Simulation summary

We ran HISS on ScCuGe in P-62m and found that its electronic density of states near the Fermi level (within about 0.4 eV) is 0.106 states/eV per atom.

When Sr3Pt in P312 is calculated with HSEsol+SOC, the electronic density of states near the Fermi level (within about 0.4 eV) is 0.501 states/eV per atom.